Calculated properties

* W0.49Zn0.29Al0.22 glass: r2SCAN meta-GGA (remark: a learned potential made the glass; some cells are partly ordered; not converged) thermopower at 300 K -1.8 μV/K
* amorphous W79N21: r2SCAN meta-GGA (remark: a learned potential made the glass; some cells are partly ordered; not converged) thermopower at 300 K -1.3 μV/K
* amorphous Ni0.55N0.31Si0.14: r2SCAN meta-GGA (remark: a learned potential made the glass; not converged) thermopower at 300 K 2.7 μV/K
* amorphous Zr67Cu33: r2SCAN meta-GGA (remark: a learned potential made the glass; not converged) thermopower at 300 K 1.2 μV/K
* Zr0.3Cu0.2Ni0.2Nb0.15Ti0.15 glass: r2SCAN meta-GGA (remark: a learned potential made the glass; not converged) thermopower at 300 K 2.5 μV/K
* W0.76P0.24 glass: r2SCAN meta-GGA (remark: a learned potential made the glass; not converged) thermopower at 300 K -1.7 μV/K
* amorphous tungsten-silicon (60 at.% W and 40 at.% Si): r2SCAN meta-GGA (remark: a learned potential made the glass; not converged) thermopower at 300 K -1.3 μV/K
* amorphous W55Mo40N5: r2SCAN meta-GGA (remark: a learned potential made the glass; some cells are partly ordered; not converged) thermopower at 300 K 1.0 μV/K
* molybdenum-silicon glass (80 at.% Mo and 20 at.% Si): r2SCAN meta-GGA (remark: a learned potential made the glass; not converged) thermopower at 300 K 0.9 μV/K
* Ca0.68Zr0.2B0.07Mg0.05 glass: r2SCAN meta-GGA (remark: a learned potential made the glass; the alloy has partly unmixed; not converged) thermopower at 300 K 4.7 μV/K
* zirconium-titanium glass (80 at.% Zr and 20 at.% Ti): r2SCAN meta-GGA (remark: a learned potential made the glass; not converged) thermopower at 300 K 2.3 μV/K
* Ta0.49Ti0.34B0.17 glass: r2SCAN meta-GGA (remark: a learned potential made the glass; not converged) thermopower at 300 K 4.2 μV/K
* Ni0.5B0.35W0.15 glass: r2SCAN meta-GGA (remark: a learned potential made the glass; not converged) thermopower at 300 K 1.1 μV/K
* Ni0.55P0.23Ta0.17W0.05 glass: r2SCAN meta-GGA (remark: a learned potential made the glass; not converged) thermopower at 300 K 2.2 μV/K
* Mo0.58Ti0.16P0.14Nb0.12 glass: r2SCAN meta-GGA (remark: a learned potential made the glass; not converged) thermopower at 300 K 0.6 μV/K
* amorphous Zr54Cu28Al18: r2SCAN meta-GGA (remark: a learned potential made the glass; not converged) thermopower at 300 K 1.1 μV/K